DFT results

Ba4InSn in C2/c; r²SCAN; shortest Ba–In distance 3.60 Å; shortest Ba–Sn distance 3.66 Å
CaLuAgS<sub>3</sub> (calcium lutetium silver sulfide) in C2/m; r²SCAN; shortest Ag–S distance 2.46 Å; shortest Lu–S distance 2.68 Å; shortest Ca–S distance 2.90 Å
Cs<sub>2</sub>PaSe<sub>3</sub> (cesium protactinium selenide) in Cmcm; r²SCAN+rVV10; shortest Pa–Se distance 2.65 Å; shortest Cs–Se distance 3.59 Å
CaPtAl4 in Pmma; r²SCAN; shortest Pt–Al distance 2.39 Å; shortest Ca–Pt distance 2.92 Å
C<sub>20</sub>H<sub>20</sub>AsF<sub>6</sub>O<sub>4</sub>S<sub>8</sub> in P-1; r²SCAN+rVV10; shortest C–H distance 1.08 Å; shortest C–O distance 1.34 Å; NN C–C separation 1.35 Å; shortest C–S distance 1.73 Å; shortest As–F distance 1.74 Å
Rb<sub>2</sub>CuVBr<sub>6</sub> (rubidium copper vanadium bromide) in P-3m1; r²SCAN+U+rVV10; shortest V–Br distance 2.56 Å; shortest Cu–Br distance 2.63 Å; shortest Rb–Br distance 3.68 Å
MgNiSn3 in C2/m; r²SCAN; shortest Ni–Sn distance 2.57 Å; shortest Mg–Ni distance 2.82 Å
MnPd<sub>7</sub>Bi<sub>2</sub>As<sub>2</sub> (manganese palladium bismuth arsenide) in I4/mmm; r²SCAN; shortest Pd–As distance 2.44 Å; shortest Mn–Pd distance 2.79 Å; NN Pd–Pd separation 2.79 Å; shortest Pd–Bi distance 2.82 Å
Fr<sub>2</sub>SrTa<sub>2</sub>O<sub>7</sub> (francium strontium tantalum oxide) in I4/mmm; r²SCAN; shortest Ta–O distance 1.85 Å; shortest Sr–O distance 2.76 Å; shortest Fr–O distance 2.96 Å
NaTlNpF<sub>6</sub> (sodium thallium neptunium fluoride) in P-31c; r²SCAN+U; shortest Np–F distance 2.18 Å; shortest Na–F distance 2.31 Å; shortest Tl–F distance 2.80 Å
V<sub>2</sub>Co<sub>3</sub>Zn intermetallic in P4/mmm; r²SCAN; shortest V–Co distance 2.44 Å; shortest Co–Zn distance 2.52 Å
In<sub>3</sub>Se<sub>4</sub> (indium selenide) in C2/m; r²SCAN+rVV10; shortest In–Se distance 2.69 Å
HfZrTiZn intermetallic in P4mm; r²SCAN; shortest Ti–Zn distance 2.74 Å; shortest Zr–Zn distance 2.95 Å; shortest Hf–Ti distance 2.98 Å
Cs<sub>4</sub>Np<sub>3</sub>Si<sub>4</sub>O<sub>17</sub> in C2/m; r²SCAN; shortest Si–O distance 1.62 Å; shortest Np–O distance 2.01 Å; shortest Cs–O distance 2.99 Å
Y<sub>4</sub>As<sub>2</sub>PS in P2/m; r²SCAN; shortest Y–P distance 2.83 Å; shortest Y–As distance 2.85 Å; shortest Y–S distance 2.86 Å
Ba<sub>2</sub>CeNpO<sub>6</sub> (barium cerium neptunium oxide) in Fm-3m; r²SCAN+U; shortest Np–O distance 2.22 Å; shortest Ce–O distance 2.23 Å; shortest Ba–O distance 3.14 Å
Sr<sub>6</sub>In<sub>5</sub>Al intermetallic in Cmmm; r²SCAN; shortest Sr–Al distance 3.47 Å; shortest Sr–In distance 3.48 Å
BaSr<sub>2</sub>Ca<sub>3</sub> intermetallic in P4/mmm; r²SCAN; shortest Sr–Ca distance 4.00 Å; shortest Ba–Ca distance 4.14 Å
Li<sub>2</sub>CaSiS<sub>4</sub> in I-42m; r²SCAN; shortest Si–S distance 2.13 Å; shortest Li–S distance 2.43 Å; shortest Ca–S distance 3.04 Å
IrAu2Sn6 in Immm; r²SCAN; shortest Ir–Sn distance 2.77 Å; shortest Au–Sn distance 2.87 Å
Sc<sub>6</sub>CrS<sub>8</sub> (scandium chromium sulfide) in I4/mmm; r²SCAN; shortest Cr–S distance 2.48 Å; shortest Sc–S distance 2.58 Å
Rb<sub>2</sub>TeF<sub>7</sub> in C2/c; r²SCAN; shortest Te–F distance 1.99 Å; shortest Rb–F distance 2.78 Å
CsPd(SO4)2 in C2/m; r²SCAN; shortest S–O distance 1.45 Å; shortest Pd–O distance 2.03 Å; shortest Cs–O distance 3.17 Å
ErOBr in P4/nmm; r²SCAN+rVV10; shortest Er–O distance 2.19 Å; shortest Er–Br distance 3.13 Å
YbZn13 in Fm-3c; r²SCAN; NN Zn–Zn separation 2.50 Å; shortest Yb–Zn distance 3.48 Å
CuThI (copper thorium iodide) in P-3m1; r²SCAN+rVV10; NN Cu–Cu separation 2.44 Å; shortest Cu–Th distance 2.97 Å; shortest Th–I distance 3.35 Å
MgTiPdPt intermetallic in F-43m; r²SCAN; shortest Mg–Pd distance 2.72 Å; shortest Mg–Pt distance 2.72 Å; shortest Ti–Pd distance 2.72 Å
NiCr<sub>2</sub>S<sub>4</sub> (nickel chromium sulfide) in C2/m; r²SCAN; shortest Cr–S distance 2.35 Å; shortest Ni–S distance 2.37 Å
Ba<sub>2</sub>AlTeO<sub>6</sub> in R-3m; r²SCAN; shortest Al–O distance 1.81 Å; shortest Te–O distance 1.92 Å; shortest Ba–O distance 2.91 Å
CsAgO2 in Cmcm; r²SCAN; shortest Ag–O distance 2.00 Å; shortest Cs–O distance 2.96 Å
Cs<sub>2</sub>TlCrCl<sub>6</sub> (cesium thallium chromium chloride) in Fm-3m; r²SCAN+U+rVV10; shortest Cr–Cl distance 2.36 Å; shortest Tl–Cl distance 2.97 Å; shortest Cs–Cl distance 3.78 Å
V<sub>4</sub>CrSi<sub>3</sub> (vanadium chromium silicide) in I4/mcm; r²SCAN; NN Cr–Cr separation 2.34 Å; NN Si–Si separation 2.34 Å; shortest Cr–Si distance 2.46 Å; shortest V–Si distance 2.47 Å